* cobalt grain-boundary diffusion along the CSL Σ5 (310)[001] symmetric tilt boundary in face-centred cubic rhodium: r²SCAN (remark: this method missed its lab check) migration barrier of the pair of substitutional Co and a vacancy on Rh sites (along [001]) 0.88 eV, migration barrier of the pair of substitutional Co and a vacancy on Rh sites (along [1-30]) 0.94 eV